r2SCAN+rVV10 predicts that Cl₂ISb (P1̄) has a mass density of 3.81 g/cc, an energy above the lowest-energy combination of other phases of 34 meV per atom and a cohesive energy of the solid of 2.54 eV atom⁻¹. the RPA on formation and cohesion (on r2SCAN's orbitals) predicts that Rh3CuAl4 (P4/mmm) has a formation energy from exact exchange plus RPA correlation (EXX+RPA) of -0.88 eV atom⁻¹ and an atomisation energy per atom within the random phase approximation (RPA) of 5.01 eV atom⁻¹. the RPA on the volume (on r2SCAN's orbitals) gives Co2MnO5(OH) (Pmn21) a V_RPA of 8.12 Å³/atom. DFT-r2SCAN gives a (100)-oriented surface of Na₄SiTe₄ (P4̄3m) an ionization energy of 4.54 eV. DFT-r2SCAN gives Co₂IrSn (P3m1) (remark: the magnetic order is undecided) a max. atomic moment of 2.12 μ_B, a J_s of 0.75 T, a magnitude of the spin polarization at the Fermi level of 49 % and an energy change from FM to the most stable non-FM ordering of 0.0 meV per magnetic atom. DFT-r2SCAN gives AgBa₂O₅Ta (R3) an E_form of -2.69 eV atom⁻¹. r2SCAN+U gives Lu₂NiO₅ (C2/m) an E_form of -2.45 eV atom⁻¹. r2SCAN+U gives CoO₄Ti (I4₁md) a compression modulus of 238 GPa. DFT-r2SCAN gives IrO₄Y (Pc) a mean atomic volume of 12.4 Å³/atom. DFT-r2SCAN gives a (111)-oriented surface of K₂Mo₃Na₂O₁₂V (P4mm) a surface energy γ of 0.92 J m-2. the learned potential PET-OMATPES, at its own relaxed structure and not DFT's predicts that Sb₄V₃ (Fmmm) has an equilibrium volume predicted by a machine-learned interatomic potential of 23.65 Å³/atom, a MLFF-predicted E_form after MLFF relaxation of -0.153 eV atom⁻¹ and a ML-potential decomposition energy (negative if stable, all structures relaxed with the same potential) of 30 meV per atom. DFT-r2SCAN gives Cr₂Ir₃Ti (P4/mmm) an E_form of -0.46 eV atom⁻¹. DFT-r2SCAN predicts that Ba₂₁Bi₈Br₁₈ (Fm3̄m) has a shear modulus of 10 GPa and a Young modulus of 25 GPa. r2SCAN+U+rVV10 gives MoF3 (R-3c) an E_form of -2.79 eV atom⁻¹. DFT-r2SCAN predicts that CaCl₂F₁₂ (P3̄) has an E_form of -1.30 eV atom⁻¹. r2SCAN+U gives iron phosphate (I4̄) a net magnetization of 0.00 μ_B/atom.